DFT results

formula; space group; system; method; remark; net magnetic moment of the defect with charge +1 [μ_B]
monoclinic hafnium oxide; P21/c, monoclinic; Sr-on-Hf substitution; hybrid DFT (HSE06); the host may rearrange around Sr_Hf(+1); 1